Calculated properties

crystal & space group & case & functional & result \\
\hline
IrPd & P4/mmm & (110) surface plane, film 3.9 angstroms in thickness & DFT (PBE) & density of states within about 0.2 eV of the Fermi level 1.805 states/eV per atom \\
TaN & P-62m & (10-10) surface plane, film 12.0 angstroms in thickness & DFT (PBE) & density of states within about 0.2 eV of the Fermi level 0.343 states/eV per atom \\
Pt2Rh & P-3m1 & (0001) surface plane, film 6.8 angstroms in thickness & DFT (PBE) & density of states within about 0.2 eV of the Fermi level 2.224 states/eV per atom \\
HfSnSe4 & C2/m & free-standing 2D crystal, thickness 1 layer & DFT-LDA & density of states within about 0.2 eV of the Fermi level 0.209 states/eV per atom \\
C54 TiSi2 & Fddd & - & DFT (PBE) & density of states within about 0.2 eV of the Fermi level 0.364 states/eV per atom \\
tetragonal TiH2 & - & (101) surface plane, film 7.6 angstroms in thickness & r2SCAN meta-GGA & density of states within about 0.2 eV of the Fermi level 0.494 states/eV per atom \\
MoTiC2 & P-6m2 & (11-20) surface plane, film 3.6 angstroms in thickness & DFT (PBE) & density of states within about 0.2 eV of the Fermi level 0.651 states/eV per atom \\
δ′-NbN & P63/mmc & (10-10) surface plane, film 10.3 angstroms in thickness & DFT (PBE) & density of states within about 0.2 eV of the Fermi level 0.520 states/eV per atom \\
TiNbSi4 & F222 & (110) surface plane, film 4.1 angstroms in thickness & DFT (PBE) & density of states within about 0.2 eV of the Fermi level 0.617 states/eV per atom \\
ordered PdGe0.5Si0.5 & Pmn21 & (100) surface plane, film 6.9 angstroms in thickness & DFT (PBE) & density of states within about 0.2 eV of the Fermi level 0.351 states/eV per atom \\
Ti3Co2NiSi3 & Amm2 & - & DFT (PBE) & density of states within about 0.2 eV of the Fermi level 0.747 states/eV per atom \\
Co2CuAl & C2/c & (001) surface plane, film 8.3 angstroms in thickness & r2SCAN meta-GGA & density of states within about 0.2 eV of the Fermi level 0.584 states/eV per atom; spin polarisation near the Fermi level -38.80 %; largest spin moment on one atom 1.863 μB \\
B2 AlFe & - & (110) surface plane, film 6.0 angstroms in thickness & DFT (PBE) & density of states within about 0.2 eV of the Fermi level 1.264 states/eV per atom; spin polarisation near the Fermi level -69.90 %; largest spin moment on one atom 1.832 μB \\
CdO & Fm-3m & (001) surface plane, film 9.4 angstroms in thickness & optB86b-vdW & density of states within about 0.2 eV of the Fermi level 0.171 states/eV per atom \\
Fe6Co5Ni & Cmmm & (010) surface plane, film 5.9 angstroms in thickness & r2SCAN meta-GGA & density of states within about 0.2 eV of the Fermi level 0.659 states/eV per atom; spin polarisation near the Fermi level -65.75 %; largest spin moment on one atom 3.149 μB \\
TiVO4 & Cmmm & (100) surface plane, film 12.9 angstroms in thickness & DFT (PBE) & density of states within about 0.2 eV of the Fermi level 0.276 states/eV per atom; spin polarisation near the Fermi level 99.59 %; largest spin moment on one atom 0.964 μB \\
hcp Ag & P63/mmc & (0001) surface, 14.1 Å film & RPBE & density of states within about 0.2 eV of the Fermi level 0.285 states/eV per atom \\
OsO2 & P42/mnm & (100) surface, 8.9 Å film & DFT (PBEsol) & density of states within about 0.2 eV of the Fermi level 0.486 states/eV per atom \\
Si2CGe & R3m & (11-20) surface plane, film 10.1 angstroms in thickness & optB86b-vdW & density of states within about 0.2 eV of the Fermi level 0.296 states/eV per atom \\
Hf4CN & Cmmm & (010) surface plane, film 7.5 angstroms in thickness & DFT (PBE) & density of states within about 0.2 eV of the Fermi level 0.814 states/eV per atom \\
CoNiSi4 & P4/mmm & (101) surface plane, film 12.4 angstroms in thickness & DFT (PBE) & density of states within about 0.2 eV of the Fermi level 0.270 states/eV per atom \\
AuLiGa & F-43m & (110) surface plane, film 19.1 angstroms in thickness & PBE+D3(BJ) & density of states within about 0.2 eV of the Fermi level 0.388 states/eV per atom \\
CsY & - & (10-10) film, about 8 Å thick, with Rb for the outermost Cs & DFT (PBEsol) & density of states within about 0.2 eV of the Fermi level 1.678 states/eV per atom \\
ordered Ta0.5Nb0.5As0.5P0.5 & Imm2 & - & DFT (PBE) & density of states within about 0.2 eV of the Fermi level 0.160 states/eV per atom \\